CdSn₃At₈ (#6) by hybrid DFT (HSE06) (remark: doubtful: it includes the strain energy of another functional's geometry) → energy of mixing ΔE_mix (reference states: CdAt₂ and SnAt₂, both in space group R3̄m) 5.980 meV atom⁻¹